Calculated properties

[r2SCAN] InBa2O3Br in P4/nmm, -1% biaxial strain parallel to (001): strain normal to the (001) plane = 1.232 %